rev-vdW-DF2 predicts that Ta3Ge4Si2 in C2 (+0.75% shear strain between [010] and [001]) has a DOS within ~0.2 eV of E_F of 0.394 states/eV per atom, a strain energy per atom of 0.305 meV/atom and a shear stress of 0.815 GPa.